Calculated properties

We ran DFT-PBEsol on FeCoZn (space group P63/mmc) (on the lattice of FeCoSi) and found that its magnetization M is 1.1 μ_B/atom.

We ran DFT-PBEsol on Ni3Rh5 (space group Cmmm, #65) and found that its magnetization M is 0.3 μ_B/atom.